Task: estimate the r2SCAN result for F on O's site in amorphous InGaZnO4 of low density (4.75 g/cm³) (at an O site originally bonded to In at 2.11 Å, In at 2.14 Å, In at 2.26 Å) (remark: a learned potential made the glass; not checked against measurements; one site in one model).
Answer: trap depth E<sub>c</sub> − E<sub>t</sub> (+/−) -0.40 eV

Task: estimate the a mean-field microkinetic model on r2SCAN+rVV10//rev-vdW-DF2 (worse than guessing on published processes) result for Rh-on-Rh(111) thermal ALD (precursor: Rh(EtCp)(1,3-CHD), reactant: H<sub>2</sub>) (doses: 10 Pa for 2 s then 100 Pa for 10 s, with 5 s purges, chd: 1,3-cyclohexadiene) (remark: this model missed its lab check; the model has no sink for the precursor's carbon, so any that stays limits growth; the slab's lower magnetic state isn't used; no growth of Rh; that may be false, as this functional puts deposition too far uphill).
Answer: net Rh growth per cycle at 100 °C 0.00 atoms/nm² and net Rh growth per cycle at 200 °C 0.064 atoms/nm²

Task: estimate the PBE0-D3(BJ)/SMD//B3LYP-D4 with no outer waters result for [Zr(OH)<sub>2</sub>(H<sub>2</sub>O)<sub>6</sub>]²⁺ + H<sub>2</sub>O<sub>2</sub> = [Zr(O<sub>2</sub>)(H<sub>2</sub>O)<sub>6</sub>]²⁺ + 2 H<sub>2</sub>O (aqueous) (ligand, in any protonation state: peroxide) (remark: not checked against measurements, and ωB97M-V/SMD's mean absolute error on binding constants is 8.1 log units).
Answer: log K at 25 °C 6.6

Q: What does r2SCAN+rVV10 give for the reaction O-Si(nPr)Cl2* + H2O → O-SiCl2(OH)* + C3H8 (co-reactant's ligand exchange; following O-H* + Si(nPr)Cl3 → O-Si(nPr)Cl2* + HCl; the grafted Si is bonded to one O of the surface) on OH-terminated α-cristobalite SiO<sub>2</sub>(101), 4.9 single SiOH/nm² (1.63 nm² cell)?
A: The Bader atomic charge Q(Si) of the reacting atom in the transition-state structure is 3.14 e, the Bader atomic charge Q(C) of the reacting atom in the transition-state structure is -0.65 e, the Bader atomic charge Q(O) of the reacting atom in the transition-state structure is -1.40 e and the Bader atomic charge Q(H) of the reacting atom in the transition-state structure is 0.50 e.

Task: estimate the RPBE result for isolated Cu(ads) on biaxially strained Mo(110) (ε = −3%, compressive) (remark: the same calculation in r2SCAN+rVV10 missed its lab check on metal adatoms).
Answer: adatom adsorption energy E<sub>ads</sub> (gas-phase atom as zero, negative if bound) -2.941 eV

Task: estimate the LDA result for wurtzite Al<sub>0.83</sub>Sc<sub>0.17</sub>N containing 16.7 at.% lanthanum relative to total cations (stress-free, one quasi-random Al32Sc8La8N48 cell, uniform polarization reversal through the layered hexagonal structure) (remark: the same calculation in r2SCAN+rVV10 missed its lab check; real films switch at far lower fields).
Answer: E<sub>c</sub>,int from the path's maximum slope, forward direction 19.4 MV/cm and E<sub>c</sub>,int from the path's maximum slope, backward direction 29.2 MV/cm

Q: What does r2SCAN-D4//ωB97X-D3(BJ) give for gaseous HfCpMe2 (name: (cyclopentadienyl)dimethylhafnium) (remark: not checked against measurements)?
A: The first vertical ionization energy is 6.31 eV, the adiabatic IE is 5.96 eV, the EA_vert is 0.16 eV, the EA_ad is 0.25 eV and the anion vertical detachment energy is 0.29 eV.

Task: estimate the a mean-field microkinetic model on RPBE//rev-vdW-DF2 (worse than guessing on published processes) result for thermal ALD of Ru on Ru(0001) from Ru(CH2CHCHCH2)(CO)3, then H2O (doses: 10 Pa for 2 s then 100 Pa for 10 s, with 5 s purges) (remark: this model missed its lab check; the precursor already loosens a ligand as it lands; the model has no sink for the precursor's carbon, so any that stays limits growth; no growth of Ru, with solid C favoured; that may be false, as this functional puts deposition too far uphill).
Answer: net Ru growth per cycle at 100 °C 0.00 atoms/nm², net Ru growth per cycle at 200 °C 0.00 atoms/nm² and net Ru growth per cycle at 300 °C 0.047 atoms/nm²

Task: estimate the LAK on r2SCAN geometries result for an O atom (bonded to 3 Ga at 1.83 to 1.91 Å) in a-Ga<sub>2</sub>O<sub>3</sub> (defect-free, quenched sample 4) (remark: such values missed their lab check; a learned potential made the glass).
Answer: electric quadrupole coupling constant C_Q of the O-17 nucleus 4.93 MHz

Q: What does B2GP-PLYP-D3(BJ)//ωB97X-D3(BJ) give for gaseous RhCp(py) (name: (cyclopentadienyl)(pyridine)rhodium) (remark: not checked against measurements)?
A: The first vertical ionization energy is 7.25 eV, the adiabatic ionization energy (rearranged cation) is 6.58 eV and the adiabatic electron affinity including structural rearrangement of the anion is 0.28 eV.

Task: estimate the r2SCAN result for an O atom (neighbours In at 2.12 Å (which has 5 O), In at 2.14 Å (5 O), In at 2.20 Å (5 O), Zn at 2.32 Å (5 O)) in amorphous In-Ga-Zn oxide (In:Ga:Zn = 10:1:1) (defect-free, quenched sample 1) (remark: not checked against measurements; a learned potential made the glass).
Answer: O 1s XPS binding energy shift (initial-state approximation) referenced to the mean of all O sites in the defect-free film 0.31 eV

Q: What does r2SCAN+rVV10 give for a free-standing (110) film of 8 cation layers cut from polar orthorhombic (Pca21) ZrO2 (polar axis c, with 1 × (O replaced by 2 Cl) on each face per 37 Å² cell) (remark: not checked against measurements)?
A: The layer-averaged cation Bader charge (cation layer 1 from the surface, mean of top and bottom) is 2.61 e, the layer-averaged cation Bader charge (cation layer 2 from the surface, mean of top and bottom) is 2.66 e, the layer-averaged cation Bader charge (cation layer 3 from the surface, mean of top and bottom) is 2.68 e and the layer-averaged cation Bader charge (cation layer 4 from the surface, mean of top and bottom) is 2.68 e.

Task: estimate the transition-state theory on HSE06-D3(BJ)//r2SCAN+rVV10 result for the reaction NH2* → NH* + H* (decomposition of an adsorbed fragment; the group's H moves to a surface N atom that is three or more bonds from its site, and its N atom bonds to a surface Al atom that is two bonds from its site) at two bonded surface atoms (Al-NH2 and N-H) on otherwise clean AlN(10-10) surface (1.23 nm² cell) (remark: r2SCAN+rVV10 missed its lab check on barriers).
Answer: log10 of the rate constant in s⁻¹ from an intermediate at 1100 °C 7.6, log10 of the rate constant in s⁻¹ from an intermediate at 1350 °C 8.5 and log10 of the rate constant in s⁻¹ from an intermediate at 1600 °C 9.1

Task: estimate the ωB97M-V/C-PCM//B3LYP-D4 result for HF-induced splitting of Y(OH)F(H<sub>2</sub>O)-OY(OH)<sub>2</sub>(H<sub>2</sub>O) (Y<sub>2</sub>O<sub>3</sub> model cluster) at its Y–O bond with H<sub>3</sub>O⁺ as co-reactant under aqueous conditions (3 further explicit waters, etchant at 1 mol/L, its parts already together, a path on which the metal first binds the new group) (remark: this method missed its lab check; the change with temperature is unreliable; rough, as its top isn't a saddle; the metal has fewer neighbors than in many solids, so may react far more easily than its film; the metal may hold too few waters; ωB97M-V's barriers on metals are below measured ones; forms with a further bridge, which can be much lower, were left out).
Answer: log10 of the per-bond transition state theory rate in s⁻¹ at 80 °C with 1 M preformed etchant complex 2.1

Task: estimate the ωB97M(2)//PBE0-D3(BJ) result for the gas-phase reaction TiCp(OiPr)3 → TiCpH(OiPr)2 + Me2CO (remark: not checked against measurements).
Answer: enthalpy of activation at 298 K (one step) 204.6 kJ/mol

Q: What does r2SCAN give for F<sub>i</sub> in intermetallic IrAl [#221] (most stable site, F next to 2 Al and 2 Ir) (remark: the real crystal is probably full of vacancies, unlike this ideal one; rough, from a coarse k-mesh)?
A: The trace of the relaxation volume tensor is 14.4 Å^3.

Task: estimate the HSE06 result for Nb<sub>Si</sub> in diamond cubic silicon [#227] (charge 0, spin 1/2, about D2d symmetry, nucleus: Si with 4 Si at 2.35 to 2.36 Å, 4.5 Å from the atom with the most spin, mean of 4 alike) (remark: the isotropic part lacks core polarization).
Answer: isotropic HFCC of ²⁹Si 0.84 MHz and ²⁹Si anisotropic hyperfine parameter b (with A∥ = a + 2b) 0.15 MHz

Task: estimate the r2SCAN result for the C<sub>O</sub>-In<sub>Hf</sub> complex in monoclinic hafnium oxide [#14] (charge +3, at a 3-fold site of O, C1 symmetry, local vibrational mode: the 2nd highest of 3) (remark: the structure may be metastable in r2SCAN).
Answer: KE(defect C)/KE(mode) 0.67, modal KE fraction (O neighbour, 1.42 Å from defect C) 0.11, modal KE fraction (O neighbour, 1.40 Å from defect C) 0.11 and modal KE fraction (O neighbour, 1.45 Å from defect C) 0.02

Q: What does B3LYP-D4/C-PCM with no outer waters give for HfF(OH)(H<sub>2</sub>O)<sub>5</sub>²⁺ (aq) (distorted pentagonal bipyramidal, singlet)?
A: The highest vibrational wavenumber in the harmonic approximation is 3838 cm⁻¹.

Q: What does DD-RSH-CAM give for Fe<sub>i</sub> in cubic aluminum phosphide?
A: The nearest-neighbor Fe-P distance (charge state +2) is 2.40 Å and the nearest-neighbor Fe-P distance (charge state +1) is 2.36 Å.

Task: estimate the r2SCAN result for substitutional Na on the W site in amorphous W<sub>2</sub>N (mean over sites) (remark: a learned potential made the glass).
Answer: net Bader charge of Na 0.74 e, atomic volume of Na from Bader analysis 6.6 Å^3, atomic magnetic moment of Na 0.0 μB and d<sub>NN</sub> of Na 2.43 Å

Task: estimate the r2SCAN+rVV10 result for lone Ni adatom on a suspended 1H-MoS<sub>2</sub> sheet, one layer thick, with a 21.8° tilt boundary of pentagons and heptagons with S-S bonds (at the transition state for passing through).
Answer: distortion energy of the sheet 0.95 eV

Task: estimate the r2SCAN+rVV10 result for the band of the umbrella of CH3 bonded to Si (3 modes per cell) at the reacting site after the step O-H* + SiMe3(NMe2) → O-SiMe3* + HNMe2 on amorphous Al<sub>2</sub>O<sub>3</sub> surface with 7.2 OH groups per nm² (1.1 nm² cell) (remark: such values missed their lab check in r2SCAN+rVV10; one small patch, and a learned potential made the glass; the product may have lower forms).
Answer: harmonic band position averaged over modes with intensities as weights 1251 cm⁻¹ and harmonic vibrational frequency upon H-to-D isotopic substitution 995 cm⁻¹

Q: What does transition-state theory on optB88-vdW//r2SCAN+rVV10 give for the reaction N-H* + Ru(PhEt)(Et-chd) → N-Ru(Et-chd)(PhEt·H)* (Ru(PhEt)(Et-chd) = (1-ethyl-1,4-cyclohexadiene)(ethylbenzene)ruthenium) on amorphous Si<sub>3</sub>N<sub>4</sub> film surface with NH<sub>2</sub> and NH site densities of 4.3 and 4.3 nm⁻², respectively (1.16 nm² cell, gas at 10 Pa) (remark: r2SCAN+rVV10 missed its lab check on sticking probabilities; a lower path may exist; crowded by its periodic images; its edge-sharing tetrahedra may be unusually reactive; one patch of a glass that a learned potential made; the adsorbed and transition states count from slightly different forms of the surface; the product can fall back, so it assumes a further step that takes 1 s; the reference surface relaxed to a lower form; the slab has a lower form; with estimated vibrations)?
A: The log10 of the net rate per site in s⁻¹ at 150 °C, ignoring competing reactions is -15.0, the log10 of the net rate per site in s⁻¹ at 250 °C, ignoring competing reactions is -15.1, the log10 of the net rate per site in s⁻¹ at 350 °C, ignoring competing reactions is -15.2 and the log10 of the net rate per site in s⁻¹ at 450 °C, ignoring competing reactions is -15.3.

Task: estimate the RPBE//r2SCAN+rVV10 result for the etch step *GaCl2 + *N + HF(g) + H2O(g) → *GaCl2-F + *N-H + H2O(g) (HF splitting its H-F bond over GaCl2 and N, with H2O as the proton's relay) on GaN(0001), with three Cl for every four top Ga atoms (1.05 nm² cell) (remark: not checked against measurements; other bonds change too; the polar slab has an unscreened field; the product isn't quite the equation's).
Answer: net reaction energy including product desorption, relative to the separated reactants 1.20 eV, energy of reaction from the isolated reactants to the adsorbed products, without desorption 1.05 eV and desorption energy (E<sub>des</sub>) of the gas-phase product 0.16 eV

Q: What does B3LYP-D4/C-PCM with no outer waters give for [Hf(C<sub>3</sub>H<sub>2</sub>O<sub>4</sub>)(OH)<sub>4</sub>]²⁻ dissolved in water (octahedral, singlet, ligand bound by 2 carboxyl O; ligand, in any protonation state: malonate)?
A: The highest vibrational wavenumber in the harmonic approximation is 3846 cm⁻¹.

Q: What does PBE0-D3(BJ)//ωB97X-D3(BJ) give for the gas-phase dissociative ionization e⁻ + Ni(CO)(CNMe) → Ni(CNMe)⁺ + CO + 2 e⁻ (CNMe: methyl isocyanide) (remark: not checked against measurements)?
A: The thermochemical threshold E<sub>th</sub>(0 K) is 8.08 eV.

Task: estimate the r2SCAN+rVV10//rev-vdW-DF2 result for SiH<sub>2</sub>Cl on the Si-terminated IrSi(011) surface (axes b < a < c) (remark: the same calculation in rev-vdW-DF2 missed its lab check).
Answer: formation energy relative to SiH<sub>4</sub>(g), HCl(g) and H<sub>2</sub>(g) -2.70 eV

Task: estimate the r2SCAN with HSE06 band edges result for P<sub>i</sub> in diamond (carbon) (remark: a lower state may be missing; such peaks were too low in GaN).
Answer: emission peak energy for radiative electron capture in charge state +1 3.54 eV

Q: What does r2SCAN+rVV10 give for wurtzite AlN containing 33.3 at.% lanthanum relative to total cations ((0001) film at +3% biaxial strain, one quasi-random Al32La16N48 cell, single domain)?
A: The e33 (clamped-ion) is -0.62 C/m², the e33 − e33^(0), with e33^(0) the clamped-ion term is 2.03 C/m² and the C33 at fixed internal atomic coordinates is 320 GPa.

Task: estimate the ωB97M-V//ωB97X-D3(BJ) result for the gas-phase dissociation GeF4(SMe2) → GeF3(SMe2) + F (remark: not checked against measurements).
Answer: bond cleavage energy at 0 K 5.00 eV

Task: estimate the LDA on rescaled PBEsol geometries result for the [1-11]-oriented step edge on the (110) face of tungsten [#229] (unreconstructed, one layer high, from the vicinal (5 4 -1) surface with terraces 11.6 Å wide) (remark: the same calculation in r2SCAN+rVV10 missed its lab check).
Answer: step formation energy E<sub>step</sub> per unit cell along the step 550 meV and step formation energy β per unit length 202.1 meV/Å